Simulation summary

At the LAK on r2SCAN geometries level, an O atom (bonded to 2 In and 2 Zn at 2.01 to 2.22 Å) in a-InGaZnO4 cooled at a rate of 270 × 10¹² K/s (defect-free, quenched sample 8) (remark: such values missed their lab check; a learned potential made the glass) shows a ¹⁷O QCC (C_Q) of 1.27 MHz.